{"formula": "gas-phase ion-pair dissociation e⁻ + SnOBr₂ → SnBr₂⁺ + O⁻ + e⁻", "xc": "ωB97M-V//ωB97X-D3(BJ)", "remark": "not checked against measurements", "thermochemical reaction threshold ΔE(0 K) [eV]": 10.30}
{"formula": "amorphous-phase W₅₀Si₂₀N₃₀", "case": "non-spin-polarized DFT", "xc": "DFT (r2SCAN)", "remark": "not checked against measurements; a learned potential made the glass", "density [g/cc]": 13.04, "density of states at the Fermi level [states/(eV atom)]": 0.35}
{"formula": "amorphous oxide of Ga and Zn in the atomic ratio 1:2", "case": "O atom (bonded to 3 Zn; to 4 Zn without the defect; 3.18 Å from the defect) at an O vacancy (charge +2; the missing O was bonded to 2 Ga and 2 Zn; nearest metals Zn at 1.6 Å, Zn at 2.1 Å, Ga at 2.4 Å, Ga at 2.9 Å and Zn at 3.1 Å)", "xc": "DFT (r2SCAN)", "remark": "not checked against measurements; a learned potential made the glass; includes a lasting rearrangement of the glass; without the cell's charged background, about 0.2 eV higher per unit of positive charge; with the core hole its sign may differ", "initial-state O 1s binding energy relative to the average for oxygen in the defect-free film [eV]": -0.56, "initial-state contribution to the O 1s binding energy shift, referenced to the same atom with no defect present [eV]": -0.51}
{"formula": "3C-SiC (F-43m) containing 3.0×10²¹ cm⁻³ of substitutional Sb_Si (6.25% of the Si sublattice)", "case": "periodic dopants in the neutral charge state, lattice vectors of the r2SCAN-relaxed undoped host, spin-orbit effects omitted", "xc": "TASK on r2SCAN geometries", "remark": "the same calculation in HSE06 missed its lab check", "calculated ΔE_g on doping (host-like band edges) [eV]": -0.089}